According to LDA, rhombohedral graphite (carbon) in R-3m (-0.75% uniaxial strain along [11-20]) has a calculated electronic band gap of 0.0 eV. As measured, unstrained C (phase not stated) has a band gap of 5.5 eV (293 K, insulating carbon).
According to BEEF-vdW, Cr3Hf2Ta3C8 in P2/m has a calculated electronic band gap of 0.0 eV.